Task: estimate the r2SCAN+rVV10 result for wurtzite Al0.75Sc0.25N with P on 2.08% of the anion sites (stress-free, one quasi-random Al36Sc12PN47 cell).
Answer: mass density ρ 3.347 g/cm³, effective polar phonon wavenumber perpendicular to c 619 1/cm and effective polar phonon frequency along c 506 1/cm

Q: What does DFT-r2SCAN give for amorphous Ta₄N (spin-restricted) (remark: not checked against measurements; a learned potential made the glass)?
A: The material density is 15.50 g/cm³ and the density of states at the Fermi level is 0.56 states/(eV atom).

Q: What does r2SCAN+rVV10 give for polar orthorhombic Hf₀.₅Zr₀.₅O₂ whose cation sites are 6.25% Y and 6.25% Sc, with 3.12% of the O sites vacant to compensate (unstressed, disorder represented by a single Hf₁₄Zr₁₄Y₂Sc₂O₆₂ quasirandom cell) (remark: the polar phase is strongly distorted)?
A: The mass density ρ is 7.756 g/cm³ and the effective polar phonon wavenumber is 227 1/cm.

Q: What does r2SCAN+rVV10 give for La-W co-doped m-HfO₂ (P21/c), 12.5 cat% La and 6.25 cat% W (unstressed, disorder represented by a single Hf₂₆La₄W₂O₆₄ quasirandom cell) (remark: the monoclinic phase is strongly distorted)?
A: The mass density ρ is 9.443 g/cm³ and the effective polar phonon wavenumber is 264 1/cm.

Task: estimate the DFT-PBEsol result for Si randomly substituted for Nb in hexagonal NbSi₂ in P6₂22, hexagonal (17% of Nb sites, equivalent to 5.8 per 100 total lattice sites) (remark: many defects may have changed form on relaxing).
Answer: ρ_calc 5.25 g/cm³ and (V − V_perfect)/V_perfect at equal number of lattice sites (uncertainty ≥ 0.5 pp) 0.7 %

Task: estimate the r2SCAN+rVV10 result for amorphous SiOₓ with x = 1.75 (remark: the glass is a bond-switching model).
Answer: material density 2.28 g/cm³

Task: estimate the r2SCAN+rVV10 result for P42/nmc tetragonal ZrO₂, Er on 6.25% of cation sites, compensating O vacancies on 1.56% of O sites (lattice-matched to the polar phase's (001) plane under -2% biaxial strain, own minimum-energy orientation, cation disorder from a single Zr₃₀Er₂O₆₃ SQS).
Answer: mass density ρ 6.406 g/cm³ and effective polar phonon wavenumber 252 1/cm

Task: estimate the r2SCAN+rVV10 result for monoclinic (P21/c) HfO2 with Mg on 3.12% of the cation sites and compensating vacancies on 1.56% of the O sites (clamped to the polar phase's (001) plane at 0% biaxial strain, in its own lowest orientation, one quasi-random Hf31MgO63 cell).
Answer: mass density ρ 10.029 g/cm³ and effective polar phonon wavenumber 347 1/cm